AuPdSn in P4/nmm, using the AuInSn cell parameters by LDA (remark: doubtful: a control may not isolate what it is meant to, or may not be quite as described) → electronic density of states near the Fermi level (within about 0.2 eV) 0.662 states/eV per atom